Calculated properties

Within r²SCAN+rVV10, acetic acid adsorbed on hydroxylated monoclinic ZrO2(001), with 7.5 bridging OH per nm² (molecular adsorption, coverage 0.93 nm⁻²) (remark: at best metastable, as a reacted form is lower in r2SCAN+rVV10) is found to have a minimum O-Zr distance between adsorbate O and surface Zr of 2.32 Å, a shortest H-bond donated by the adsorbate (O–H···O, H···acceptor distance) of 1.53 Å, a largest change in oxygen-hydrogen bond length on adsorption of 0.062 Å, a largest change in carbon-oxygen bond length on adsorption of -0.059 Å and a largest C-C bond length change upon adsorption of -0.006 Å.

OH adsorbed on bare ZrN(100) (coverage 0.73 per nm², intact) was studied in rev-vdW-DF2 (remark: the program warned about an electronic state), where its minimum O-Zr distance between adsorbate O and surface Zr equals 1.99 Å.